Calculated properties

At the DFT-r2SCAN level, tetragonal Sr3LaCd4 (space group P4/mmm) shows a La-site Vzz of 4.13 ×10²¹ V/m², a ηQ(La) of 0.00, a size of the La NMR quadrupolar coupling CQ of 20.6 MHz and a La NQR frequency ν_NQR (highest line) of 4.41 MHz.
At the DFT-r2SCAN level, monoclinic CsHgHF6 (space group Cm) shows a Hg-site Vzz of -19.2 ×10²¹ V/m² and a ηQ(Hg) of 0.12.
At the DFT-r2SCAN level, orthorhombic K2BaOsO5 (space group Immm) shows an Os-site Vzz of -1.58 ×10²¹ V/m², a ηQ(Os) of 0.59, a size of the Os NMR quadrupolar coupling CQ of 32.8 MHz and an Os NQR frequency ν_NQR (highest line) of 17.3 MHz.
According to DFT-r2SCAN, La3Ir2 (space group R-3c) has an Ir-site Vzz of -11.2 ×10²¹ V/m² and a ηQ(Ir) of 0.00.
According to DFT-r2SCAN, La3In2 (space group P4/mbm) has an In-site Vzz of 4.05 ×10²¹ V/m², a ηQ(In) of 0.21, a size of the In NMR quadrupolar coupling CQ of 75.6 MHz and an In NQR frequency ν_NQR (highest line) of 12.6 MHz.
According to DFT-r2SCAN, orthorhombic La2Ge (space group Pnma) has a Ge-site Vzz of 0.98 ×10²¹ V/m², a ηQ(Ge) of 0.49, a size of the Ge NMR quadrupolar coupling CQ of 4.66 MHz and a Ge NQR frequency ν_NQR (highest line) of 0.762 MHz.
At the DFT-r2SCAN level, monoclinic Ag2AuF8 (space group C2/m) shows an Au-site Vzz of 2.36 ×10²¹ V/m², a ηQ(Au) of 0.87, a size of the Au NMR quadrupolar coupling CQ of 31.3 MHz and an Au NQR frequency ν_NQR (highest line) of 17.5 MHz.
At the DFT-r2SCAN level, orthorhombic La2GeSi (space group Pmc2_1) shows a Ge-site Vzz of -9.84 ×10²¹ V/m², a ηQ(Ge) of 0.56, a size of the Ge NMR quadrupolar coupling CQ of 46.6 MHz, a Ge NQR frequency ν_NQR (highest line) of 7.57 MHz, a Si-site Vzz of -4.06 ×10²¹ V/m² and a ηQ(Si) of 0.58.
At the DFT-r2SCAN level, trigonal BaInOsO6 (space group P312) shows an Os-site Vzz of -39.3 ×10²¹ V/m², a ηQ(Os) of 0.21, a size of the Os NMR quadrupolar coupling CQ of 817 MHz and an Os NQR frequency ν_NQR (highest line) of 411 MHz.
According to DFT-r2SCAN, tetragonal MnRhIr2 (space group P4/mmm) has an Ir-site Vzz of -4.10 ×10²¹ V/m², a ηQ(Ir) of 0.53, a size of the Ir NMR quadrupolar coupling CQ of 80.8 MHz and an Ir NQR frequency ν_NQR (highest line) of 42.3 MHz.
At the DFT-r2SCAN level, monoclinic Na2HgPdF8 (space group P2/m) shows a Hg-site Vzz of -43.3 ×10²¹ V/m² and a ηQ(Hg) of 0.71.
At the DFT-r2SCAN level, orthorhombic SrIrB (space group Cmce) shows an Ir-site Vzz of -56.2 ×10²¹ V/m² and a ηQ(Ir) of 0.21.
According to DFT-r2SCAN, hexagonal Mg3IrAl3Ge2 (space group P-62m) has an Ir-site Vzz of 9.36 ×10²¹ V/m² and a ηQ(Ir) of 0.00.
At the DFT-r2SCAN level, orthorhombic Ba4AuN (space group Cmcm) shows an Au-site Vzz of 10.1 ×10²¹ V/m², a ηQ(Au) of 0.53, a size of the Au NMR quadrupolar coupling CQ of 133 MHz and an Au NQR frequency ν_NQR (highest line) of 69.7 MHz.
According to DFT-r2SCAN, tetragonal LaNiAuGe2 (space group P4/nmm) has an Au-site Vzz of -10.5 ×10²¹ V/m², a ηQ(Au) of 0.00, a size of the Au NMR quadrupolar coupling CQ of 139 MHz and an Au NQR frequency ν_NQR (highest line) of 69.6 MHz.
At the r2SCAN+rVV10 level, tetragonal Mg2HgZnSe4 (space group I-42m) shows a Hg-site Vzz of 4.07 ×10²¹ V/m² and a ηQ(Hg) of 0.00.
According to r2SCAN+U, trigonal LaCrIrO6 (space group P-31c) has an Ir-site Vzz of 8.99 ×10²¹ V/m², a ηQ(Ir) of 0.00, a size of the Ir NMR quadrupolar coupling CQ of 177 MHz and an Ir NQR frequency ν_NQR (highest line) of 88.6 MHz.
At the DFT-r2SCAN level, monoclinic Co2Ir (space group C2/m) shows an Ir-site Vzz of 4.21 ×10²¹ V/m², a ηQ(Ir) of 0.20, a size of the Ir NMR quadrupolar coupling CQ of 83.1 MHz and an Ir NQR frequency ν_NQR (highest line) of 41.8 MHz.
At the DFT-r2SCAN level, rhombohedral SrPdPtIn (space group R3m) shows a Pt-site Vzz of 21.5 ×10²¹ V/m² and a ηQ(Pt) of 0.00.
According to DFT-r2SCAN, La3Pt2Sn4 (space group C2/m) has a Pt-site Vzz of 13.2 ×10²¹ V/m² and a ηQ(Pt) of 0.70.
According to DFT-r2SCAN, hexagonal Tm3Co11B4 (space group P6/mmm) has a B-site Vzz of -0.31 ×10²¹ V/m², a ηQ(B) of 0.12, a size of the B NMR quadrupolar coupling CQ of 0.303 MHz and a B NQR frequency ν_NQR (highest line) of 0.152 MHz.
According to DFT-r2SCAN, orthorhombic Ba3Sr2Ag3 (space group Cmcm) has a Sr-site Vzz of 3.03 ×10²¹ V/m², a ηQ(Sr) of 0.31, a size of the Sr NMR quadrupolar coupling CQ of 22.4 MHz and a Sr NQR frequency ν_NQR (highest line) of 3.70 MHz.
According to DFT-r2SCAN, orthorhombic Ti3Ir2CuGaAl2 (space group Amm2) has an Ir-site Vzz of 19.9 ×10²¹ V/m², a ηQ(Ir) of 0.36, a size of the Ir NMR quadrupolar coupling CQ of 392 MHz and an Ir NQR frequency ν_NQR (highest line) of 200 MHz.
At the DFT-r2SCAN level, tetragonal Hf2ZrPt2 (space group P4/mbm) shows a Pt-site Vzz of 38.2 ×10²¹ V/m² and a ηQ(Pt) of 0.12.